First-principles data

crystal	space group	method	result
Ni₅Ga₆	Immm	r2SCAN	Ni 3d orbital occupancy per atom 8.9; band center ε_3d − EF of occupied Ni states -2.26 eV; Ga 4s orbital occupancy per atom 1.1; band center ε_4s − EF of occupied Ga states -7.63 eV; Ga 4p orbital occupancy per atom 2.3; band center ε_4p − EF of occupied Ga states -4.59 eV
Ti3SbTe3	P63/m	r²SCAN+rVV10	resistivity–mean free path product along the worst axis 110 ×10⁻¹⁶ Ω m²; transport spin polarisation 11 %